Computed values

CoAu2In2 in P3m1 / DFT-r2SCAN / V/N: 19 Å3/atom
N in Cmcm, 3 GPa / HSE06+D3 / V/N: 16 Å3/atom